First-principles data

Au5CuSn6(10-10) surface [P-3m1, No. 164], 11.2 Å film by PBE+D3(BJ) → WF 4.4 eV